interstitial hydrogen in an amorphous HfO2 stack between Ti3AlC(001) electrodes, within the electrode, d = 4.0 Å from interface 1, 7.2×10¹³ cm^-2 by DFT-r2SCAN (remark: one site in one model) → d_min of the H atom (bond to Ti) 1.96 Å, Bader partial charge of H -0.91 e
interstitial H in a stack of amorphous HfO2 and amorphous SiO2 between TiN(001) electrodes with 1.7 more O per nm², 3.2 Å inside the electrode from interface 1 (with the amorphous HfO2), 8.6×10¹³ per cm² by DFT-r2SCAN (remark: one site in one model) → d_min of the H atom (bond to Ti) 1.76 Å, Bader partial charge of H -0.39 e
interstitial H in a stack of amorphous HfO2 between TiN(001) electrodes with 5.2 more O per nm², 3.2 Å inside the electrode from interface 1, 8.6×10¹³ per cm² by DFT-r2SCAN (remark: one site in one model) → d_min of the H atom (bond to Ti) 1.78 Å, Bader partial charge of H -0.39 e